First-principles data

1. amorphous In-Ga-Zn oxide (In:Ga:Zn = 5:1:6), In atom (bonded to 6 O at 2.12 to 2.30 Å), defect-free, quenched sample 5: LAK on r2SCAN geometries (remark: such values missed their lab check, which had only other elements; a learned potential made the glass) C_Q(¹¹⁵In) 125 MHz
2. amorphous In-Ga-Zn-O (In:Ga:Zn = 2:1:2), In atom (bonded to 6 O at 2.10 to 2.27 Å), no defects, quench #5: LAK on r2SCAN geometries (remark: such values missed their lab check, which had only other elements; a learned potential made the glass) C_Q(¹¹⁵In) 179 MHz
3. amorphous In-Ga-Zn-O (In:Ga:Zn = 4:1:1), In atom (with a share of the trapped electrons; neighbours O at 2.06, 2.21, 2.25 and 2.29 Å; nearest metal In at 2.87 Å; 1.88 Å from the defect) at an O vacancy (charge 0; the missing O was bonded to 3 In and 1 Zn; nearest metals In at 1.9 Å, In at 2.2 Å, Zn at 2.5 Å, In at 2.6 Å and Ga at 3.2 Å): r2SCAN (remark: such values missed their lab check, which had only other elements; a learned potential made the glass) C_Q(¹¹⁵In) -283 MHz, asymmetry parameter of the nuclear quadrupole interaction 0.45
4. amorphous In-Ga-Zn-O (In:Ga:Zn = 2:3:1), In atom (with a share of the trapped electrons; neighbours O at 2.09, 2.16, 2.27 and 2.50 Å; nearest metal In at 2.92 Å; 1.61 Å from the defect) at an O vacancy holding one H (charge -1; as H on metal; the missing O was bonded to 2 In and 2 Ga; nearest metals In at 1.6 Å, In at 2.1 Å, Ga at 2.2 Å, Ga at 2.3 Å and Zn at 3.4 Å): HSE06 on r2SCAN geometries (remark: such values missed their lab check, which had only other elements; a learned potential made the glass; metals trap two of the electrons, and in HSE06 such forms are almost never as stable as charge +1) C_Q(¹¹⁵In) -257 MHz, asymmetry parameter of the nuclear quadrupole interaction 0.52
5. amorphous In-Ga oxide (In:Ga = 2:1), In atom (bonded to 5 O at 2.08 to 2.15 Å), defect-free, quenched sample 8: LAK on r2SCAN geometries (remark: such values missed their lab check, which had only other elements; a learned potential made the glass) C_Q(¹¹⁵In) 221 MHz
6. amorphous In2O3, In atom (bonded to 6 O at 2.13 to 2.32 Å), defect-free, quenched sample 6: LAK on r2SCAN geometries (remark: such values missed their lab check, which had only other elements; a learned potential made the glass) C_Q(¹¹⁵In) 97 MHz
7. amorphous In-Ga-Zn-O (In:Ga:Zn = 3:2:1), In atom (bonded to 5 O and 1 H; to 6 O without the defect; 1.95 Å from the defect) at an O vacancy holding two H (charge 0; as two H on metals; the missing O was bonded to 1 In and 2 Ga; nearest metals Ga at 2.1 Å, In at 2.1 Å, Ga at 2.4 Å, Ga at 3.2 Å and In at 3.7 Å): r2SCAN (remark: such values missed their lab check, which had only other elements; a learned potential made the glass) C_Q(¹¹⁵In) 148 MHz, asymmetry parameter of the nuclear quadrupole interaction 0.51
8. amorphous In-Ga-Zn oxide (In:Ga:Zn = 10:1:1), In atom (with a share of the trapped electrons; neighbours O at 2.07, 2.09 and 2.20 Å; nearest metal In at 2.86 Å; 1.93 Å from the defect) at an O vacancy (charge 0; the missing O was bonded to 4 In; nearest metals In at 1.5 Å, In at 1.9 Å, In at 2.4 Å, In at 2.6 Å and In at 3.7 Å): LAK on r2SCAN geometries (remark: such values missed their lab check, which had only other elements; a learned potential made the glass; includes a lasting rearrangement of the glass) C_Q(¹¹⁵In) 245 MHz, asymmetry parameter of the nuclear quadrupole interaction 0.87
9. In-Zn-O in the amorphous phase (In:Zn at. ratio 5:1), In atom (bonded to 6 O; 3.35 Å from the defect) at an O vacancy holding two H (charge 0; as two H on metals; the missing O was bonded to 3 In; nearest metals In at 2.0 Å, In at 2.3 Å, In at 2.5 Å, Zn at 2.9 Å and In at 3.4 Å): r2SCAN (remark: such values missed their lab check, which had only other elements; a learned potential made the glass) C_Q(¹¹⁵In) -158 MHz, asymmetry parameter of the nuclear quadrupole interaction 0.61
10. In-Ga-O in the amorphous phase (In:Ga at. ratio 1:2), In atom (bonded to 5 O and 1 H; to 5 O without the defect; 2.45 Å from the defect) at interstitial H (charge -1; as H on metal; nearest metals Ga at 1.7 Å, In at 1.9 Å, In at 2.4 Å, Ga at 2.9 Å and Ga at 3.4 Å): HSE06 on r2SCAN geometries (remark: such values missed their lab check, which had only other elements; a learned potential made the glass; usually not the lowest form at this charge) C_Q(¹¹⁵In) -200 MHz
11. am-InGaZnO₄, In atom (bonded to 5 O; to 6 O without the defect; 2.53 Å from the defect) at an O vacancy holding one H (charge -1; as H on metal; the missing O was bonded to 3 In and 1 Zn; nearest metals In at 1.7 Å, Zn at 1.7 Å, In at 2.1 Å, In at 2.5 Å and Ga at 3.6 Å): LAK on r2SCAN geometries (remark: such values missed their lab check, which had only other elements; a learned potential made the glass; it may ionize in a larger cell; metals trap two of the electrons, and in HSE06 such forms are almost never as stable as charge +1) C_Q(¹¹⁵In) 144 MHz
12. amorphous In-Ga-Zn oxide (In:Ga:Zn = 5:1:3), In atom (bonded to 5 O and 1 H; to 6 O without the defect; 2.08 Å from the defect) at an O vacancy holding two H (charge +2; as one H on metal and a hydroxyl; the missing O was bonded to 2 In, 1 Ga and 1 Zn; nearest metals In at 2.2 Å, Zn at 2.2 Å, In at 2.3 Å, Ga at 2.3 Å and In at 3.4 Å): HSE06 on r2SCAN geometries (remark: such values missed their lab check, which had only other elements; a learned potential made the glass) C_Q(¹¹⁵In) 237 MHz
13. amorphous In-Ga-Zn-O (In:Ga:Zn = 3:1:1), In atom (bonded to 5 O at 2.02 to 2.31 Å), no defects, quench #7: LAK on r2SCAN geometries (remark: such values missed their lab check, which had only other elements; a learned potential made the glass) C_Q(¹¹⁵In) 248 MHz
14. In-Ga-O in the amorphous phase (In:Ga at. ratio 3:1), In atom (bonded to 5 O at 2.10 to 2.19 Å), no defects, quench #6: LAK on r2SCAN geometries (remark: such values missed their lab check, which had only other elements; a learned potential made the glass) C_Q(¹¹⁵In) 268 MHz
15. In-Zn-O in the amorphous phase (In:Zn at. ratio 2:1), In atom (bonded to 5 O and 1 H; to 6 O without the defect; 1.99 Å from the defect) at an O vacancy holding one H (charge +1; as H on metal; the missing O was bonded to 4 In; nearest metals In at 1.9 Å, In at 2.1 Å, In at 2.4 Å, In at 2.6 Å and In at 3.3 Å): r2SCAN (remark: such values missed their lab check, which had only other elements; a learned potential made the glass) C_Q(¹¹⁵In) -173 MHz, asymmetry parameter of the nuclear quadrupole interaction 0.83
16. amorphous In-Ga-Zn oxide (In:Ga:Zn = 1:1:4), In atom (neighbours O at 2.15, 2.19, 2.19, 2.24 and 2.38 Å; H at 1.85 Å; nearest metal Ga at 3.10 Å; 1.85 Å from the defect) at an O vacancy holding one H (charge -1; as H on metal; the missing O was bonded to 1 In and 2 Zn; nearest metals Zn at 1.6 Å, Zn at 1.8 Å, In at 1.8 Å, Zn at 2.8 Å and In at 2.9 Å): LAK on r2SCAN geometries (remark: such values missed their lab check, which had only other elements; a learned potential made the glass; metals trap two of the electrons, and in HSE06 such forms are almost never as stable as charge +1; the sign means little, as η is near 1) C_Q(¹¹⁵In) 248 MHz, asymmetry parameter of the nuclear quadrupole interaction 0.96
17. In-Ga-O in the amorphous phase (In:Ga at. ratio 1:5), In atom (bonded to 5 O; 2.61 Å from the defect) at an O vacancy holding two H (charge +2; as one H on metal and a hydroxyl; the missing O was bonded to 3 Ga; nearest metals Ga at 1.9 Å, Ga at 1.9 Å, Ga at 3.1 Å, Ga at 3.8 Å and Ga at 3.9 Å): r2SCAN (remark: such values missed their lab check, which had only other elements; a learned potential made the glass) C_Q(¹¹⁵In) -232 MHz, asymmetry parameter of the nuclear quadrupole interaction 0.18
18. amorphous In-Ga-Zn-O (In:Ga:Zn = 1:3:2), In atom (bonded to 5 O; 2.82 Å from the defect) at interstitial H (charge -1; as a hydroxyl; nearest metals Ga at 2.4 Å, Ga at 2.7 Å, Ga at 2.7 Å, Zn at 2.7 Å and Zn at 2.7 Å): r2SCAN (remark: such values missed their lab check, which had only other elements; a learned potential made the glass; metals trap two of the electrons, and in HSE06 such forms are almost never as stable as charge +1; includes a lasting rearrangement of the glass) C_Q(¹¹⁵In) -108 MHz, asymmetry parameter of the nuclear quadrupole interaction 0.56
19. In-Ga-O in the amorphous phase (In:Ga at. ratio 1:1), In atom (bonded to 6 O; 3.59 Å from the defect) at an O vacancy with one H 3.2 Å away (charge -1; as H on metal; the missing O was bonded to 1 In and 2 Ga; the metals nearest to the vacant site are In at 1.7 Å, Ga at 1.7 Å, Ga at 2.2 Å, Ga at 2.6 Å and Ga at 3.5 Å): LAK on r2SCAN geometries (remark: such values missed their lab check, which had only other elements; a learned potential made the glass; metals trap two of the electrons, and in HSE06 such forms are almost never as stable as charge +1; includes a lasting rearrangement of the glass) C_Q(¹¹⁵In) -243 MHz
20. In-Zn-O in the amorphous phase (In:Zn at. ratio 1:3), In atom (neighbours O at 2.05, 2.17, 2.19, 2.27 and 2.29 Å; nearest metal Zn at 2.96 Å; 3.04 Å from the defect) at interstitial H (charge +1; as a hydroxyl; nearest metals Zn at 2.3 Å, Zn at 2.5 Å, In at 2.8 Å, In at 2.8 Å and In at 3.0 Å): r2SCAN (remark: such values missed their lab check, which had only other elements; a learned potential made the glass; includes a lasting rearrangement of the glass; the sign means little, as η is near 1) C_Q(¹¹⁵In) 191 MHz, asymmetry parameter of the nuclear quadrupole interaction 1
21. amorphous In-Ga-Zn-O (In:Ga:Zn = 1:4:1), In atom (bonded to 5 O at 2.06 to 2.20 Å), no defects, quench #3: LAK on r2SCAN geometries (remark: such values missed their lab check, which had only other elements; a learned potential made the glass) C_Q(¹¹⁵In) 289 MHz
22. amorphous In-Ga-Zn-O (In:Ga:Zn = 2:1:3), In atom (bonded to 4 O; 3.51 Å from the defect) at interstitial H (charge -1; as a hydroxyl; nearest metals Zn at 2.4 Å, Ga at 2.5 Å, Ga at 2.5 Å, Ga at 2.6 Å and Zn at 3.3 Å): HSE06 on r2SCAN geometries (remark: such values missed their lab check, which had only other elements; a learned potential made the glass; metals trap two of the electrons, and in HSE06 such forms are almost never as stable as charge +1; includes a lasting rearrangement of the glass; the sign means little, as η is near 1) C_Q(¹¹⁵In) 329 MHz
23. amorphous In-Ga-Zn-O (In:Ga:Zn = 4:2:3), In atom (bonded to 5 O; 3.48 Å from the defect) at an O vacancy (charge +2; the missing O was bonded to 4 In; nearest metals In at 2.3 Å, In at 2.5 Å, In at 2.6 Å, Zn at 3.2 Å and In at 3.4 Å): LAK on r2SCAN geometries (remark: such values missed their lab check, which had only other elements; a learned potential made the glass) C_Q(¹¹⁵In) 91 MHz